{"formula": "NpIClF", "sg": "R3m", "xc": "hybrid DFT (HSE06)", "computed minimum direct band gap [eV]": 3.51}
{"formula": "Cs3NiF7", "sg": "P4/mbm", "xc": "hybrid DFT (HSE06)", "computed minimum direct band gap [eV]": 2.77, "computed E_g^SOC [eV]": 2.76}
{"formula": "Ba2CaSbO6", "sg": "R-3", "xc": "hybrid DFT (HSE06)", "computed minimum direct band gap [eV]": 0.44}
{"formula": "CsAg2TcCl8", "sg": "P-1", "xc": "hybrid DFT (HSE06)", "computed minimum direct band gap [eV]": 0.60}
{"formula": "C12H17NO4", "sg": "C2/c", "xc": "hybrid DFT (HSE06)", "computed minimum direct band gap [eV]": 4.88, "computed E_g^SOC [eV]": 4.87}
{"formula": "GeTe2O6", "sg": "C2/c", "xc": "hybrid DFT (HSE06)", "computed minimum direct band gap [eV]": 4.89, "computed E_g^SOC [eV]": 4.67, "computed min. direct gap (incl. SOC) [eV]": 4.85}
{"formula": "RbKPuCl6", "sg": "P-31c", "xc": "r2SCAN+rVV10", "computed minimum direct band gap [eV]": 1.24, "computed E_g^SOC [eV]": 1.15}
{"formula": "AgZnAsO4", "sg": "I-4", "xc": "hybrid DFT (HSE06)", "computed minimum direct band gap [eV]": 3.41, "computed E_g^SOC [eV]": 2.74}
{"formula": "C6H10S2", "sg": "P21/c", "xc": "hybrid DFT (HSE06)", "computed minimum direct band gap [eV]": 4.52, "computed E_g^SOC [eV]": 4.52}
{"formula": "TlFeTeO6", "sg": "P-31c", "xc": "hybrid DFT (HSE06)", "computed minimum direct band gap [eV]": 1.91, "computed E_g^SOC [eV]": 1.92}
{"formula": "BaZn2(AsO4)2", "sg": "R-3", "xc": "DFT (r2SCAN)", "computed minimum direct band gap [eV]": 3.55}
{"formula": "KLiBaBr4", "sg": "P21/m", "xc": "hybrid DFT (HSE06)", "computed minimum direct band gap [eV]": 5.33, "computed E_g^SOC [eV]": 5.25}
{"formula": "rock-salt LaN", "sg": "Fm-3m", "xc": "GW (G0W0 from HSE06)", "computed minimum direct band gap [eV]": 0.88, "VBM quasiparticle weight Z": 0.74, "quasiparticle renormalization factor Z at the CBM": 0.80, "computed E_g^SOC [eV]": 0.80, "computed min. direct gap (incl. SOC) [eV]": 0.80}
{"formula": "RbCeMnS3", "sg": "Cmcm", "xc": "r2SCAN+rVV10", "computed minimum direct band gap [eV]": 0.69}
{"formula": "EuMn(CO3)2", "sg": "R-3", "xc": "hybrid DFT (HSE06)", "computed minimum direct band gap [eV]": 3.08}
{"formula": "RbCuMoBr6", "sg": "C2", "xc": "r2SCAN+U+rVV10", "computed minimum direct band gap [eV]": 0.72}
{"formula": "RaDyAgTe3", "sg": "Cmcm", "xc": "hybrid DFT (HSE06)", "remark": "4f levels left out", "computed minimum direct band gap [eV]": 1.72, "computed E_g^SOC [eV]": 1.13, "computed min. direct gap (incl. SOC) [eV]": 1.50}
{"formula": "Rb2Li2PdO4", "sg": "C2/m", "xc": "DFT (r2SCAN)", "computed minimum direct band gap [eV]": 1.38}
{"formula": "Cu2GaAlSe2S2", "sg": "C2", "xc": "hybrid DFT (HSE06)", "computed minimum direct band gap [eV]": 2.18, "computed E_g^SOC [eV]": 2.17}
{"formula": "C8H3Cl2FN2", "sg": "P21/c", "xc": "hybrid DFT (HSE06)", "computed minimum direct band gap [eV]": 3.68, "computed E_g^SOC [eV]": 3.68}
{"formula": "C3H4EuN4O3", "sg": "P21/c", "xc": "r2SCAN+rVV10", "computed minimum direct band gap [eV]": 0.63}
{"formula": "NaTl3Np3S8", "sg": "R-3m", "xc": "hybrid DFT (HSE06)", "computed minimum direct band gap [eV]": 2.10}
{"formula": "RbNp(PO4)2", "sg": "C2/m", "xc": "DFT (r2SCAN)", "computed minimum direct band gap [eV]": 1.11, "computed E_g^SOC [eV]": 0.91}
{"formula": "Ni9O10", "sg": "P-1", "xc": "hybrid DFT (HSE06)", "computed minimum direct band gap [eV]": 2.00}
{"formula": "Li2MgSiS4", "sg": "Pmn21", "xc": "hybrid DFT (HSE06)", "computed minimum direct band gap [eV]": 4.49, "computed E_g^SOC [eV]": 4.49}
{"formula": "BaNH", "sg": "Cmcm", "xc": "hybrid DFT (HSE06)", "computed minimum direct band gap [eV]": 2.59, "computed E_g^SOC [eV]": 2.36}
{"formula": "CuCmOTe", "sg": "P4/nmm", "xc": "DFT (r2SCAN)", "computed minimum direct band gap [eV]": 1.53}
{"formula": "Ba2PtSnO6", "sg": "R-3m", "xc": "hybrid DFT (HSE06)", "computed minimum direct band gap [eV]": 2.78, "computed E_g^SOC [eV]": 2.71, "computed min. direct gap (incl. SOC) [eV]": 2.72}
{"formula": "YCu3O4", "sg": "Pm-3n", "xc": "hybrid DFT (HSE06)", "computed minimum direct band gap [eV]": 0.31}
{"formula": "Ba3CdRuO6", "sg": "R-3c", "xc": "hybrid DFT (HSE06)", "computed minimum direct band gap [eV]": 1.79}
{"formula": "Rb2TeF8", "sg": "Imm2", "xc": "hybrid DFT (HSE06)", "computed minimum direct band gap [eV]": 5.19, "computed E_g^SOC [eV]": 5.20, "computed min. direct gap (incl. SOC) [eV]": 5.20}
{"formula": "Am2TiO4", "sg": "I4/mmm", "xc": "hybrid DFT (HSE06)", "computed minimum direct band gap [eV]": 0.23}